Computed values

- wurtzite aluminium nitride in P6₃mc, Li–Hf defect pair (Li_{Al}–Hf_{Al}), charge +1, spin 1, about Cs symmetry, nucleus: Al with 4 N at 1.87 to 1.89 Å, 1.89 Å from the atom with the most spin, mean of 2 alike, the lower in isotropic coupling's size of 2 such: r2SCAN on HSE06 geometries ²⁷Al quadrupolar coupling constant 3.42 MHz, net unpaired spin inside the atomic Voronoi polyhedron -0.004 electrons
- corundum (aluminum(III) oxide), O–Y defect pair (Oᵢ–Y_{Al}), charge +2, spin 1, about C1 symmetry, nucleus: Al with 6 O at 1.80 to 2.04 Å, 3.19 Å from the atom with the most spin: HSE06 ²⁷Al quadrupolar coupling constant -5.60 MHz, EFG asymmetry parameter η 0.76, net unpaired spin inside the atomic Voronoi polyhedron 0.011 electrons, spin-up minus spin-down s occupation in the atom's PAW sphere 0.002 electrons, N_p↑ − N_p↓ in the atom's PAW sphere 0.007 electrons, d-orbital spin population in the atom's PAW sphere 0.006 electrons